Crystal	System	Method	Remark	Mean Bader charge of the Ge bonded to it (before the kick) [e]
Ge(100)-(2×1), with one H on each dimer atom	recoil ejection of H from the surface, kick 25° from the outward normal at a random open azimuth to the H atom, which has 1 H-Ge bond to the surface and is outermost, 1.28 nm² cell at 0 K	DFT (r2SCAN)	Bader's method divides the host's own bonds unreliably	0.28